H₂O/amorphous HfO₂ adsorption system with a bare substrate, adsorbed as the whole molecule, 0.84 per square nanometre by r²SCAN+rVV10 (remark: one small patch, and a learned potential made the glass; at best metastable, as a reacted form is lower in r2SCAN+rVV10) => min. d(O–Hf), adsorbate O to surface Hf 2.19 Å, shortest H···O hydrogen-bond distance in O-H···O, adsorbate as donor 1.52 Å, maximum adsorption-induced O–H bond length change 0.076 Å
SiOCH₃ on Si-terminated HfSi(210) (b < c < a setting) by rev-vdW-DF2 => minimum bond length from adsorbed-species oxygen to surface hafnium 2.15 Å, shortest silicon-silicon bond from adsorbate to surface 2.44 Å, minimum bond length from adsorbed-species silicon to surface hafnium 2.74 Å, d(C–H) in the adsorbate 1.10 Å, d(C–O) in the adsorbate 1.44 Å, d(O–Si) in the adsorbate 1.82 Å